First-principles data

- Al$_6$WO$_{12}$ [R$\bar{3}$]: r2SCAN magnetization M 0.00 Bohr magnetons per atom